a-HfO2 (6.7 OH/nm²), tetrakis(ethylmethylamido)hafnium adsorbed on a full inhibitor layer of trimethoxy(propyl)silane (bound by Si(nPr)(OMe)3 + H* → SiC5H13O2* + CH4O; 2.5 per nm²), less one molecule per cell,, 1.19 nm² cell by HSE06-D3(BJ)//r2SCAN+rVV10 (remark: not checked against measurements; crowded by its periodic images; one patch of a glass that a learned potential made) → adsorption energy of the intact molecule, negative when bound -1.08 eV
a-Al2O3 (7.2 OH/nm²), H2 adsorbed on a full inhibitor layer of ethanethiol (bound by EtSH + OH* → C2H5S* + H2O; 4.5 per nm²), 1.11 nm² cell by HSE06-D3(BJ)//r2SCAN+rVV10 (remark: r2SCAN+rVV10 missed its lab check on layers' densities and losses; one patch of a glass that a learned potential made; the slab has a lower form) → adsorption energy of the intact molecule, negative when bound -0.06 eV
clean TiN(100), MoO2Cl2 adsorbed on a full inhibitor layer of 1,3-dimethylimidazol-2-ylidene (bound by IMe → C5H7N2* + ½ H2; 3.4 per nm²), less one molecule per cell,, 1.78 nm² cell by rev-vdW-DF2//r2SCAN+rVV10 (remark: not checked against measurements; its electronic state is in doubt) → adsorption energy of the intact molecule, negative when bound -4.06 eV
methylated amorphous SiO2 (a model of SiOCH), with 2.8 Si-CH3 and 1.4 OH per nm², tricarbonyl(cycloheptatriene)molybdenum adsorbed, 1.45 nm² cell by r2SCAN+rVV10 (remark: not checked against measurements; one patch of a glass that a learned potential made; the slab may have a lower form) → adsorption energy of the intact molecule, negative when bound -0.82 eV
bare ruthenium(0001), methoxo(methyl)bis(methylcyclopentadienyl)hafnium adsorbed on a full inhibitor layer of butanethiol (bound by BuSH → C4H9S* + ½ H2; 5.7 per nm²), less one molecule per cell,, 1.57 nm² cell by optB88-vdW//r2SCAN+rVV10 (remark: not checked against measurements) → adsorption energy of the intact molecule, negative when bound -1.01 eV
bare molybdenum(110), MoOCl4 adsorbed on a full inhibitor layer of (dimethylamino)trimethylsilane (bound by SiMe3(NMe2) → SiC5H14N* + ½ H2; 2.0 per nm²), less one molecule per cell,, 1.54 nm² cell by optB88-vdW//r2SCAN+rVV10 (remark: not checked against measurements) → adsorption energy of the intact molecule, negative when bound -6.55 eV
amorphous Si3N4 surface with 4.3 NH2 nm⁻² and 4.3 NH nm⁻², bis(cyclopentadienyl)dihydridomolybdenum adsorbed, 1.16 nm² cell by r2SCAN+rVV10 (remark: not checked against measurements; one patch of a glass that a learned potential made; the slab has a lower form) → adsorption energy of the intact molecule, negative when bound -0.87 eV
bare tungsten(110), tetraisopropoxohafnium adsorbed on a full inhibitor layer of aniline (bound by aniline → C6H6N* + ½ H2; 2.0 per nm²), less one molecule per cell,, 1.48 nm² cell by r2SCAN+rVV10 (remark: not checked against measurements) → adsorption energy of the intact molecule, negative when bound -3.41 eV
bare copper(111), methanethiol adsorbed, 0.88 nm² cell by r2SCAN+rVV10 → adsorption energy of the intact molecule, negative when bound -0.86 eV